Computed values

* MgZn3S2Te2 (space group C2), -1.6% uniaxial strain along [100]: PET-OMat-S (machine-learned potential) energy relative to the unstrained cell 0.998 meV/atom, uniaxial stress, positive in tension -0.786 GPa
* tetragonal Ga2MoWO8F2 (space group P-4m2, #115), uniaxially strained by +1.6% along [100]: DFT (PBEsol) energy relative to the unstrained cell 1.860 meV/atom, uniaxial stress, positive in tension 2.839 GPa